First-principles data

Calculations on the Si_Al–v_N complex in wurtzite aluminum nitride (space group P6₃mc, hexagonal) (charge +1, spin 1/2, about Cs symmetry, nucleus: Al with 4 N at 1.87 to 1.92 Å, 3.09 Å from the atom with the most spin, mean of 2 alike) with PBEsol on HSE06 geometries yield a ²⁷Al quadrupolar coupling constant of 3.59 MHz and a Voronoi atomic spin population ρ of 0.007 electrons.